Computed values

The point defect Zn_{Hf} in melt-quenched amorphous Hf0.3333O0.6667 was studied in DFT-HSE06 (remark: this method failed its lab check; a learned potential made the glass; the carrier often lies away from the defect), where its standard deviation over sites of the transition level above valence band (0/-2) equals 0.24 eV.